We ran rev-vdW-DF2 on the surface dissociation step PH3* + * → PH2* + H* on Al/Ru-terminated RuAl(110) (remark: not checked against measurements) and found that its reaction energy E_rxn, non-interacting separate adsorbates is -1.01 eV. We ran RPBE//rev-vdW-DF2 on the surface reaction Si2H6(ads) → 2 SiH3(ads) on Ni/Si-terminated NiSi(111) with 8.6 CO per nm² coadsorbed (1.16 nm² surface supercell) (remark: not checked against measurements; the surface itself rearranges; the layer rearranges into a higher form than its reference, and a lower one may exist) and found that its reaction energy E_rxn, non-interacting separate adsorbates is 0.03 eV. We ran HSE06-D3(BJ)//r2SCAN+rVV10 on the etch step (*Ge)GeHCl2 + H(g) → *Ge• + GeH2Cl2(g) (H• breaking the last Ge-Ge back bond) on (111) surface of germanium with one H atop every top-layer Ge atom (surface unit cell of 1.25 nm²) (remark: not checked against measurements; its electronic state is in doubt) and found that its E_rxn, isolated reactants to isolated products is -0.32 eV. When the reaction H2* → 2 H* on Mo(110) precovered with 2.3 (EtCp) per nm² (1.75 nm² cell) is calculated with RPBE//rev-vdW-DF2 (remark: not checked against measurements; an adsorbed state may be short-lived; it may split as it lands), the reaction energy E_rxn, non-interacting separate adsorbates is -1.05 eV. When the reaction CH3CH2OH* → CH3CHOH* + H* on Ru(0001) precovered with 1.9 chd per nm² (1.59 nm² cell, chd: 1,3-cyclohexadiene) is calculated with r2SCAN+rVV10//rev-vdW-DF2 (remark: not checked against measurements), the reaction energy E_rxn, non-interacting separate adsorbates is -0.30 eV. We ran RPBE//rev-vdW-DF2 on the reaction Ni(CH3N(CH2)CH2CH2N(CH3)CH3)* → Ni* + CH3N(CH2)CH2CH2N(CH3)CH3* on Al-terminated Ni2Al3(10-11) (remark: this method puts whole depositions too far uphill) and found that its reaction energy E_rxn, non-interacting separate adsorbates is 0.09 eV. We ran rev-vdW-DF2 on the reaction AlH3F* + ZrF3* → ZrHF3* + AlH2F* on D0₂₃-structured ZrAl3(110) with Al termination (remark: this method puts whole depositions too far uphill) and found that its reaction energy E_rxn, non-interacting separate adsorbates is -0.82 eV. We ran optB88-vdW//rev-vdW-DF2 on the reaction SiH3CH3* → CH3* + SiH3* on Ru/Si-terminated CsCl-type RuSi(110) precovered with 2.1 tmm per nm² (0.97 nm² cell, tmm: trimethylenemethane) (remark: not checked against measurements; it may split as it lands) and found that its reaction energy E_rxn, non-interacting separate adsorbates is 0.31 eV. We ran r2SCAN on r2SCAN+rVV10 geometries on the reaction Ga-O + H2O → Ga-OH + H-O of one molecule with one Ga-O bond in amorphous InGaZnO4 (at one 2.13 Å bond picked for a low transition state, with the attacked Ga bonded to 5 O, and the leaving O to 2 Zn, 1 In and 1 Ga at angles of 93°, 121° and 129° to the bond) (remark: the same calculation in r2SCAN+rVV10 missed its lab check on reaction energies; a learned potential made the glass; other bonds change too; the search is unsure in glasses with a metal; the molecule falls apart with no barrier) and found that its net reaction energy E_rxn (reference: molecule in vacuum and empty glass matrix, negative values favorable) is -0.16 eV. We ran optB88-vdW//rev-vdW-DF2 on H transfer to the surface (SiH2Cl2* → SiHCl2* + H*) on the Si-terminated Mo3Si(110) slab with a preadsorbed F layer of 14.8 atoms nm⁻² (1.35 nm² surface supercell) (remark: not checked against measurements; the surface itself rearranges; the layer rearranges into a lower form than its reference; it may split as it lands; the layer rearranges into a higher form than its reference, and a lower one may exist; the layer has a lower arrangement that the search missed; may include a further rebuilding of the surface) and found that its reaction energy E_rxn, non-interacting separate adsorbates is -0.05 eV. We ran optB88-vdW//rev-vdW-DF2 on the reaction SiClF* → SiCl* + F* on Si-terminated ZrSi2(021) (axes c < a < b) (remark: not checked against measurements) and found that its reaction energy E_rxn, non-interacting separate adsorbates is -0.26 eV. We ran optB88-vdW//rev-vdW-DF2 on CH3N* → CH3* + N* on Al/Cu-terminated η2-CuAl(001) (axes b < c < a) (remark: not checked against measurements) and found that its reaction energy E_rxn, non-interacting separate adsorbates is -0.23 eV.